| Crystal | Case | Functional | Remark | Result |
|---|---|---|---|---|
| octafluorocyclobutane adsorbed on bare Rh(111) | not dissociated, surface concentration 1.01E14 cm-2 | r2SCAN+rVV10 | this method missed its lab check | binding energy to the surface (negative if bound) -0.47 eV |
| SiMe3Cl adsorbed on chlorinated monoclinic HfO2(-111), with 2.3 terminal Cl and 6.9 bridging Cl per nm² | not dissociated, surface concentration 0.76E14 cm-2 | rev-vdW-DF2//r2SCAN+rVV10 | not checked against measurements | binding energy to the surface (negative if bound) -0.38 eV |
| 1,3-dimethylimidazol-2-ylidene adsorbed on α-cristobalite SiO2(101) with 2.4 OSiMe3 and 2.4 OH per nm² | coverage 0.61 per nm², intact | r2SCAN+rVV10 | not checked against measurements; distant slab atoms move, so it may depend on the cell's size; one of several forms of this termination | binding energy to the surface (negative if bound) -1.09 eV |
| GaMe3 adsorbed on bare α-Al2O3(0001) | not dissociated, surface concentration 0.73E14 cm-2 | RPA@PBEsol//r2SCAN+rVV10 | not checked against measurements; at best metastable, as a reacted form is lower in r2SCAN+rVV10 | binding energy to the surface (negative if bound) -1.38 eV |
| SiH3(NMe2) adsorbed on Si(100)-(2×1), with one Cl on each dimer atom | not dissociated, surface concentration 0.85E14 cm-2 | RPBE-D3//r2SCAN+rVV10 | not checked against measurements | binding energy to the surface (negative if bound) -0.30 eV |
| SbCl3 adsorbed on the clean Cu(111) surface | not dissociated, surface concentration 1.14E14 cm-2 | r2SCAN+rVV10 | this method missed its lab check; at best metastable, as a reacted form is lower in r2SCAN+rVV10 | binding energy to the surface (negative if bound) -1.04 eV |
| H2O2 on clean Si0.5Ge0.5(100)-p(2×2) with buckled dimers | not dissociated, surface concentration 0.82E14 cm-2 | ωB97M-V//r2SCAN+rVV10 | the same calculation in r2SCAN+rVV10 missed its lab check; one random arrangement of the alloy; at best metastable, as a reacted form is lower in r2SCAN+rVV10 | binding energy to the surface (negative if bound) -0.98 eV |
| hexafluoroacetylacetone (enol) adsorbed on β-Si3N4(0001) with 6.0 F and 6.0 NH per nm² | not dissociated, surface concentration 0.67E14 cm-2 | ωB97M-V//r2SCAN+rVV10 | not checked against measurements | binding energy to the surface (negative if bound) -0.63 eV |
| AlCl3 adsorbed at the fluorinated (-111) face of monoclinic ZrO2, 18.0 F per square nanometre | not dissociated, surface concentration 0.75E14 cm-2 | RPA@PBEsol//r2SCAN+rVV10 | not checked against measurements; counts from the monomer, though the vapour can be largely dimers; the surface is metastable, as it has a lower form; a bond of the surface opens | binding energy to the surface (negative if bound) -1.25 eV |
| atomic F adsorbed on Mo(110) precovered with 8.0 O per nm² | 1.12 nm² cell | optB88-vdW//rev-vdW-DF2 | the same calculation in rev-vdW-DF2 missed its lab check on clean surfaces | ΔE_ads (negative for stable adsorption) -5.02 eV; change in E_ads with respect to the pristine surface (positive = less strongly bound) 0.16 eV |
| Ru(10-11) with adsorbed C2H2 | - | RPBE//rev-vdW-DF2 | the same calculation in rev-vdW-DF2 missed its lab check | ΔE_ads (negative for stable adsorption) -2.61 eV; formation energy relative to CH4(g) and H2(g) 1.92 eV |
| TiF4 adsorbed on Si/Ti-terminated C54-TiSi2(131) (axes a < b < c) | - | optB88-vdW//rev-vdW-DF2 | the same calculation in rev-vdW-DF2 missed its lab check; some starts fell apart, so it may be short-lived | ΔE_ads (negative for stable adsorption) -2.68 eV; formation energy referenced to solid Ti and gas-phase HF and H2 -8.66 eV |
| HfCl4 on rutile GeO2(110) with a fluorinated surface of 5.6 terminal and 5.6 bridging F per nm² | not dissociated, surface concentration 0.93E14 cm-2 | HSE06-D3//r2SCAN+rVV10 | not checked against measurements; depends on the slab's thickness | binding energy to the surface (negative if bound) -0.63 eV |
| AlMe2Cl adsorbed on fluorinated β-Ga2O3(010), with 2.9 terminal F and 8.7 bridging F per nm² | not dissociated, surface concentration 0.73E14 cm-2 | RPBE-D3//r2SCAN+rVV10 | not checked against measurements; counts from the monomer, though the vapour can be largely dimers; the surface is metastable, as it has a lower form; at best metastable, as a reacted form is lower in r2SCAN+rVV10 | binding energy to the surface (negative if bound) -1.69 eV |
| HNEtMe adsorbed on bare TiN(100) | not dissociated, surface concentration 0.86E14 cm-2 | r2SCAN+rVV10 | this method missed its lab check | binding energy to the surface (negative if bound) -1.17 eV |
| Mo/N-terminated β-Mo2N(001) with adsorbed CH3CH(CH3)CH3 | - | rev-vdW-DF2 | this method missed its lab check | ΔE_ads (negative for stable adsorption) -0.54 eV; formation energy relative to CH4(g) and H2(g) 1.36 eV |
| SiF2* on NiSi(010) (Ni/Si termination, cell with b < a < c) | - | optB88-vdW//rev-vdW-DF2 | the same calculation in rev-vdW-DF2 missed its lab check; some starts fell apart, so it may be short-lived | ΔE_ads (negative for stable adsorption) -2.15 eV; energy of formation from HF(g), SiH4(g) and H2(g) -3.34 eV |
| H2S adsorbed on fluorinated anatase TiO2(101), with 5.2 terminal F and 5.2 bridging F per nm² | coverage 0.86 per nm², intact | rev-vdW-DF2//r2SCAN+rVV10 | not checked against measurements; the gap nearly closes, so it's sensitive to the cell and method | binding energy to the surface (negative if bound) -0.19 eV |
| HCHO adsorbed on Si-terminated PtSi(011) (axes b < a < c) | - | r2SCAN+rVV10//rev-vdW-DF2 | the same calculation in rev-vdW-DF2 missed its lab check | ΔE_ads (negative for stable adsorption) -2.35 eV; energy of formation from CH4(g), H2O(g) and H2(g) 0.26 eV |
| Pt(MeCp)Me3 adsorbed on hydroxylated rutile SnO2(110), with 4.7 terminal OH and 4.7 bridging OH per nm² | not dissociated, surface concentration 0.78E14 cm-2 | HSE06-D3//r2SCAN+rVV10 | not checked against measurements; the gap nearly closes, so it's sensitive to the cell and method; depends on the slab's thickness | binding energy to the surface (negative if bound) -0.75 eV |